Computed values

Q: What does HSE06 give for Ta2Al (I41/amd)?
A: The density of states within about 0.4 eV of the Fermi level is 0.378 states/eV per atom.

Q: What does r2SCAN+SOC give for the point defect Si(Ga) (next to 4 Sb) in In2Ga2PSb3 (Amm2) (substituted fraction x = 1/8) (remark: doubtful: it includes the strain energy of another functional's geometry)?
A: The substitution energy is 1.09 eV.

Task: estimate the HISS result for the point defect Cl(O) (site 1 of 2) in paramontroseite vanadium(IV) oxide (substituted fraction x = 1/16).
Answer: net spin moment of the cell 9 μB and largest spin moment on one atom 1.590 μB

Task: estimate the r2SCAN result for Zr substituting for Ca in Ca2MnNi3As4 (C222) (1 in 6).
Answer: lattice constant a 5.850 Å, lattice constant b 5.841 Å, lattice constant c 9.737 Å, mean distance from the doped site to its 16 nearest neighbours 3.130 Å and change in volume per atom -1.300 %

Q: What does r2SCAN give for Y substituting for Ba in Ba2Ir3O9 (I23) (1 in 4)?
A: The lattice constant a is 9.389 Å, the mean distance from the doped site to its 9 nearest neighbours is 2.654 Å and the change in volume per atom is -2.820 %.

Q: What does r2SCAN give for MgAg2SnS4 (P-42m)?
A: The lattice constant a is 5.652 Å and the lattice constant c is 5.978 Å.

Q: What does vdW-DF-cx give for the point defect Ta(Ti) in TiMoSTe3 (P3m1) (substituted fraction x = 1/4)?
A: The calculated gap between filled and empty levels is 0.000 eV.

Task: estimate the DD-RSH-CAM result for the point defect F(O) in aluminium monoxycarbide (Al2CO) (I-42d) (substituted fraction x = 1/8).
Answer: calculated widest gap near the Fermi level 2.464 eV and calculated gap between filled and empty levels 0.000 eV

Task: estimate the r2SCAN result for the point defect Zn(Cu) (site 3 of 3) in Co3Cu (P3m1) (dopant: Zn, 16.7%).
Answer: density of states within about 0.4 eV of the Fermi level 0.684 states/eV per atom, spin polarisation near the Fermi level -60.86 %, net spin moment of the cell 31.23 μB and largest spin moment on one atom 1.823 μB

Q: What does MACE-MPA-0 (machine-learned potential) give for the point defect Rh(Cu) (next to 6 Ag and 6 Cu) in Ag3Cu2Al2 (R3m) (substituted fraction x = 1/8)?
A: The substitution energy is 0.07 eV.

Task: estimate the BEEF-vdW result for the point defect S(O) (next to 2 Fe and 2 Ti) in ferrous dititanate (FeTi2O5) (P-1) (substituted fraction x = 1/20).
Answer: net spin moment of the cell 0.000 μB and largest spin moment on one atom 3.523 μB

Q: What does rVV10 give for a nanosheet of ordered In0.875Ga0.125Se (Cm) (1-layer slab)?
A: The ionization energy is 6.03 eV.